alpha-cristobalite SiO2 (101) surface carrying 4.9 × 10¹⁴ single silanols/cm², band of the O-H stretch of weakly hydrogen-bonded OH bonded to Si (the lower in wavenumber of 2 such; 2 modes per cell) at the reacting site before the step O-H* + SiPh(OMe)3 → O-SiPh(OMe)2* + MeOH, 1.6 nm² surface cell | rev-vdW-DF2 (remark: not checked against measurements) | infrared intensity (per cell, field normal to the surface): 34 km/mol